Computed values

formula	symmetry	functional	shear modulus [GPa]	Young's modulus [GPa]	Poisson ratio	density [g/cm³]	hydrostatic bulk modulus [GPa]	universal anisotropy index	measured
GeSe₂O₆	P2₁/c	r2SCAN	29.2	71.7	0.23	4.26	38.6	3.9	density 4.336 g/cm³ (α, monoclinic, single crystal, X-ray density from lattice parameters)
YPdAl4Ge2	R-3m	r2SCAN	55.6	139	0.25	4.80	91.7	0.23	-
Ga₂Ti₄CN	P3̄m1	r2SCAN	117	282	0.20	5.59	159	0.07	-
bcc K	-	r2SCAN	1.3	3.4	0.34	0.85	3.5	5.3	shear modulus 1.3 GPa (bcc), Young's modulus 3.6 GPa (bcc), Poisson's ratio 0.35 (bcc, polycrystal, derived from measured elastic moduli), density 0.856 g/cm³ (bcc, 291 K), bulk modulus 3.1 GPa (293 K)
In₂AuYb	Cmcm	r2SCAN	34.9	90.0	0.29	10.7	70.4	0.76	-
HfZrSi	P-62m	r2SCAN	87.9	218	0.24	8.53	139	0.19	-
AgCu₄Pd	F4̄3m	r2SCAN	53.9	144	0.34	9.91	148	0.19	-
Ru₇Sr₂O₁₈	P1̄	r2SCAN	63.7	164	0.29	6.16	124	0.92	-
RhCoNb₂	P4/mmm	r2SCAN	62.4	170	0.36	9.59	200	1.1	-
Fe₄CaB₄	P4₂/n	r2SCAN	126	298	0.18	5.35	156	0.33	-
YLaS₃	P2₁/m	r2SCAN+rVV10	35.6	92.1	0.29	4.31	73.8	0.18	-
HfMnSe₄	P2/m	r2SCAN+rVV10	21.3	52.9	0.24	6.54	28.6	3.8	-
rhodarsenide (Rh₂As)	-	r2SCAN	44.0	123	0.40	10.8	202	1.6	-
Sc4SiCSb	Cmcm	r2SCAN	56.1	140	0.25	4.08	91.7	0.78	-
FeCuSe₂	P4̄2m	r2SCAN	21.1	53.9	0.28	5.53	39.9	0.10	FeCuSe2 (eskebornite, Pm-3m): density 5.44 g/cm³ (calculated from X-ray cell)
InHf₂C	R3m	r2SCAN	97.5	236	0.21	11.4	136	0.12	InHf2C (P63/mmc): density 11.57 g/cm³ (theoretical density from lattice parameters)
AuSbTe₂	R3̄m	r2SCAN+rVV10	24.1	65.1	0.35	8.87	71.6	1.0	-
In₂Ti₆Si	P6̄2m	r2SCAN	50.7	131	0.29	5.56	104	0.34	-
Ni5B2	C2/c	r2SCAN	86.1	232	0.35	8.26	249	0.86	-
Cr₂PbTl₂O₈	R3̄m	r2SCAN	9.7	26.9	0.39	6.80	39.4	1.2	-
ZnCuNiNb	P4mm	r2SCAN	61.1	163	0.34	8.81	168	2.3	-
MgSc	P4/nmm	r2SCAN	32.2	79.1	0.23	2.42	48.2	2.2	-
N₂TeSe₂	C2/m	r2SCAN+rVV10	7.9	20.0	0.27	4.03	9.3	10	-
Rh₂Mg₃Ca₂	C2/m	r2SCAN	27.0	69.5	0.29	3.91	54.2	0.64	-